Computed values

Formula	Space group	Case	Functional	Remark	DOS near EF (about ±0.2 eV) [states/eV per atom]
LaMg4Ca3(110) surface	P4/mmm	5.5 Å thin film	r2SCAN+SOC	doubtful	0.830
BaPdSi3	I4mm	-	HSE06	-	0.330
AlGa3Ag(10-10) surface	P6_3mc	10.2 Å thin film	r2SCAN	doubtful	0.324
InCuNi2(100) surface	I4/mmm	7.7 Å thin film	optB88-vdW	-	0.638